Computed values

With rev-vdW-DF2//r²SCAN+rVV10, we obtain for the reaction O-H* + MnCp2 → O-Mn(C5H5)* + CpH (first ligand exchange) on OH-terminated α-cristobalite SiO₂(101), 4.9 single SiOH/nm² (cell cross-section 1.63 nm² parallel to the surface) (remark: r2SCAN+rVV10 missed its lab check on barriers; a spin crossing wasn't calculated) a forward reaction barrier from the adsorbed state of 1.49 eV, a transition state energy with respect to the isolated reactants of -0.31 eV, a barrier for the back reaction of the adsorbed products of 0.61 eV and an overall reaction barrier, maximum energy rise from any state to a subsequent state, including product desorption of 1.49 eV.
Calculations on the etch step (*Si)2(*SiH)Si(NH2) + HBr(g) → (*Si)2(*SiH)SiBr + NH3(g) (HBr replacing NH2) on slab of Si(100)-(2×1) with one NH₂ and one H bonded to every dimer, NH₂ lining one side of the row and H the other (computational cell spanning 1.18 nm² in the surface plane) with HSE06-D3(BJ)//r²SCAN+rVV10 with a CCSD(T) cluster correction (remark: r2SCAN+rVV10 missed its lab check on barriers; a higher saddle may lie on the way; a lower path may exist; the saddle covers only a later part of the step) yield a ΔE‡ relative to the adsorbed reactants of 0.45 eV and a barrier height relative to the separated reactants of -0.50 eV.